Calculated properties

When the (0001) surface of hcp metallic silver (No. 194) (film thickness 14.1 Å) is calculated with PET-MAD-S 1.6 (machine-learned potential), the specific surface energy is 0.90 J/m2. Experiment gives Ag (Fm-3m) a mean surface energy of 1.14 J/m².
When the (001) surface of rock-salt AlAs (Fm-3m) (15.8 Å film) is calculated with PBE+D3(BJ) (remark: doubtful: it includes the strain energy of another functional's geometry), the specific surface energy is 0.73 J/m2.
When the (0 0 1) surface of fcc copper (film thickness 10.7 Å) is calculated with PBEsol, the specific surface energy is 1.77 J/m2. Experimentally, Cu (Fm-3m) has a mean surface energy of 1.65 J/m² (solid-vapor).
When the (1 1 1) surface of niobium-three-tin (No. 221) (film thickness 9.6 Å) is calculated with PBE+rVV10L (remark: doubtful: it includes the strain energy of another functional's geometry), the specific surface energy is 1.86 J/m2.
When the (110) surface of AlTaO4 (I41md) (4.6 Å film) is calculated with PBE, the specific surface energy is 0.93 J/m2.
When the (0 0 1) surface of C54 titanium disilicide (No. 70) (film thickness 10.6 Å) is calculated with SevenNet-l3i5 (machine-learned potential), the specific surface energy is 1.65 J/m2.
When the (0 1 0) surface of zirconium diarsenide (No. 62) (film thickness 5.5 Å) is calculated with PBEsol (remark: doubtful: it includes the strain energy of another functional's geometry), the specific surface energy is 1.46 J/m2.
When the (1 1 0) surface of cristobalite-like germanium(IV) selenide (No. 122) (film thickness 10.2 Å) is calculated with PBEsol, the specific surface energy is 0.52 J/m2.
When the (11-20) surface of SrSnMoO6 (No. 149) (film thickness 5.3 Å) is calculated with PET-OMat-S (machine-learned potential), the specific surface energy is 0.63 J/m2.
We ran r2SCAN on the (0 0 1) surface of B1 lead monosulfide (film thickness 5.9 Å) and found that its specific surface energy is 0.14 J/m2.
We ran LDA on the (1 0 0) surface of BaPtSi3 (No. 107) (film thickness 6.6 Å) (remark: doubtful: it includes the strain energy of another functional's geometry) and found that its specific surface energy is 1.18 J/m2.
We ran PET-OMAD-S (machine-learned potential) on the (1 0 0) surface of Tl2ZnGeSe4 (No. 121) (film thickness 7.9 Å) and found that its specific surface energy is 0.18 J/m2.
We ran PET-OMat-S (machine-learned potential) on the (1 1 0) surface of RuNiAgAl2 (No. 107) (film thickness 6.3 Å) and found that its specific surface energy is 1.64 J/m2.
When the (1 0 0) surface of ZrCuSiAs (No. 129) (film thickness 7.3 Å) is calculated with PBEsol, the specific surface energy is 1.80 J/m2.
When the (1 1 1) surface of bcc indium metal (film thickness 7.7 Å) is calculated with r2SCAN (remark: doubtful: it includes the strain energy of another functional's geometry), the specific surface energy is 0.33 J/m2. In the lab, In (phase not stated) shows a mean surface energy of 0.674 J/m² (high temperature, printed temperature unit doubtful).
We ran PBE on the (1 1 0) surface of Ca4ZnO5 (No. 87) (film thickness 15.9 Å) and found that its specific surface energy is 1.06 J/m2.
We ran PBEsol on the (11-20) surface of ordered Sn0.5Ge0.5S0.5Te0.5 (No. 160) (film thickness 6.2 Å) and found that its specific surface energy is 0.42 J/m2.
We ran PET-OMAD-S (machine-learned potential) on the (0 1 0) surface of lead monotelluride (No. 194) (film thickness 11.6 Å) and found that its specific surface energy is 0.31 J/m2.
When the (11-20) surface of FeCoNi (P3m1) (5.0 Å film) is calculated with PBE, the specific surface energy is 2.28 J/m2.
We ran r2SCAN on the (11-20) surface of Pb4CdSTe4 (No. 160) (film thickness 6.6 Å) and found that its specific surface energy is 0.39 J/m2.
When the (100) surface of PtCu2 (C2/m) (15.8 Å film) is calculated with PBEsol (remark: doubtful: it includes the strain energy of another functional's geometry), the specific surface energy is 2.19 J/m2.
When the (010) surface of MgCuAl2 (Cmcm) (9.2 Å film) is calculated with PBEsol, the specific surface energy is 1.15 J/m2.
When the (0 0 1) surface of γ′-Cu3Al (film thickness 13.7 Å) is calculated with r2SCAN (remark: doubtful: it includes the strain energy of another functional's geometry), the specific surface energy is 1.44 J/m2.
We ran PBE on the (0 0 1) surface of Pd4Se (No. 114) (film thickness 5.6 Å) (remark: doubtful: it includes the strain energy of another functional's geometry) and found that its specific surface energy is 0.74 J/m2.
We ran PBE on the (11-20) surface of Cu3Zn (R-3m) (7.6 Å film) (remark: doubtful: it includes the strain energy of another functional's geometry) and found that its specific surface energy is 1.31 J/m2.
We ran PBEsol on the (11-20) surface of Hf5Zr (P-6m2) (4.7 Å film) and found that its specific surface energy is 1.96 J/m2.
We ran r2SCAN on the (11-20) surface of NiFe (No. 187) (film thickness 7.4 Å) (remark: doubtful: it includes the strain energy of another functional's geometry) and found that its specific surface energy is 2.22 J/m2.
We ran PBE+D4 on the (001) surface of Na2S (Pnma) (4.2 Å film) (remark: doubtful: it includes the strain energy of another functional's geometry) and found that its specific surface energy is 0.36 J/m2.
We ran PBE on the (11-20) surface of h-magnesium monoxide (film thickness 8.7 Å) (remark: doubtful: it includes the strain energy of another functional's geometry) and found that its specific surface energy is 1.13 J/m2. In experiments on MgO (Fm-3m), the mean surface energy is 1.2 J/m² (approximate).
When the (0001) surface of α-quartz silicon(IV) oxide (No. 154) (film thickness 9.1 Å) is calculated with r2SCAN, the specific surface energy is 2.59 J/m2. Experimentally, SiO2 (quartz, P3121) has a mean surface energy of 0.78 J/m² (powder).
We ran revPBE on the (1 1 0) surface of zincblende boron monoarsenide (film thickness 11.8 Å) (remark: doubtful: it includes the strain energy of another functional's geometry) and found that its specific surface energy is 1.34 J/m2.
We ran SevenNet-0 (machine-learned potential) on the (1 1 0) surface of zincblende aluminium antimonide (film thickness 11.0 Å) and found that its specific surface energy is 0.46 J/m2.